Calculated properties

compound, case, functional, remark, result
amorphous SiO2 with 4.1 OH per nm², "reaction O-H* + O-Si(nPr)(OMe)2* → (O)2Si(nPr)(OMe)* + MeOH (later ligand exchange; following O-H* + Si(nPr)(OMe)3 → O-Si(nPr)(OMe)2* + MeOH; the grafted Si is bonded to one O of the surface), 1.45 nm² cell", RPBE//r2SCAN+rVV10, r2SCAN+rVV10 missed its lab check on barriers; one patch of a glass that a learned potential made; the saddle covers only part of the step, activation barrier 1.40 eV; reverse barrier (from the adsorbed products) 1.39 eV
Si(111) with every top Si atom bearing a single Cl, "etch step (*Si)3SiCl + HCl(g) → (*Si)2SiCl2 + *SiH (HCl breaking the Si-Si back bond), in-plane supercell area: 1.15 nm2", HSE06-D3(BJ)//r2SCAN+rVV10, r2SCAN+rVV10 missed its lab check on barriers; other bonds change too, activation barrier (from the adsorbed state) 3.01 eV; transition-state energy (relative to the separated reactants) 2.85 eV; reverse barrier 1.73 eV; overall barrier (largest rise from any state to a later one) 3.01 eV